Simulation summary

MgCdZn2S4 (Pm), neutral S vacancy (next to 1 Cd, 2 Mg and 1 Zn), 32-atom supercell, referenced to the pure elements | PET-OMAD-S (machine-learned potential) | energy of formation: 3.33 eV
In2GaP2As (P3m1), Se substituting for As, 1 in 4 | DFT-PBE | lattice parameter a: 4.195 Å | c: 10.23 Å | average bond length at the dopant site (4 nearest neighbors): 2.680 Å | lattice volume change on a per-atom basis: 1.763 %
Mg3Zn2O5(010) (Immm), d_slab = 6.4 Å | DFT-PBE | conduction band minimum below the vacuum level: 2.86 eV
Au4Ag, slab model of the (001) surface, slab thickness ca. 7 Å, Miller indices {110} in the underlying cubic lattice, Ni substitution at the outermost Au positions | DFT-PBE | work function Φ: 4.62 eV
AlIn3PAs3 (Pm) | DFT-PBE | cell volume per atom: 27.1 A^3/atom
trigonal Te (P3121), (10-11) surface, 12.6 Å film | rSCAN (remark: doubtful: the cells may differ in a second way, such as a distortion that only some of them made, so their differences needn't come from the stated change) | work function Φ: 4.82 eV [experiment: Te (P3121): work function = 4.8 eV (photoelectric)]
TaW5N6 (P3m1) | SCAN | mean density of states in a window of roughly ±0.4 eV centred on EF: 0.649 states/eV per atom
PtNiSi2 (Pmc2_1), Cu-on-Ni substitution, 1/8 substitution | DFT-r2SCAN (remark: doubtful: it includes the strain energy of another functional's geometry) | energy of substitution: 1.41 eV
AuGa (Pnma) | rVV10 | mean density of states in a window of roughly ±0.2 eV centred on EF: 0.240 states/eV per atom
VO2(R), (001) surface plane, d_slab = 5.6 Å | vdW-DF | mean density of states in a window of roughly ±0.2 eV centred on EF: 0.506 states/eV per atom | electron spin polarization in an energy window around EF: 99.96 % | max. atomic spin moment ms: 1.154 μ_B
GaAlN2(11-20) (R3m), d_slab = 6.3 Å | DFT-PBEsol | VBM depth below vacuum: 5.82 eV
orthorhombic MgGeN2(100), d_slab = 5.5 Å | DFT (LDA) | conduction band minimum below the vacuum level: 3.66 eV